Calculated properties

scalar-relativistic ωB97M-V predicts that an isolated Cr⁰–Ta⁰ atom pair (lowest electronic state found, relative to the separate atoms) (remark: not checked against measurements) has an interaction energy (0.7 Å apart) of 650.6 eV, an interaction energy (0.8 Å apart) of 363.4 eV and an interaction energy (0.9 Å apart) of 207.1 eV.